DFT results

## Tl2InTiCl6 (R-3)
PBEsol+SOC results
largest local magnetic moment (spin contribution): 0.856 μB
largest orbital moment magnitude on any atom: 0.035 μB

## UNI (P4/nmm)
rVV10+SOC results
largest local magnetic moment (spin contribution): 1.686 μB
largest orbital moment magnitude on any atom: 1.797 μB